Calculated properties

| Compound | Space group | Theory | Result |
|---|---|---|---|
| tetragonal Cs2In3 | #139 | r2SCAN+rVV10 | B0 20 GPa |
| hexagonal PtGaAlO5 | #186 | DFT (r2SCAN) | heat of formation -1.8 eV atom⁻¹ |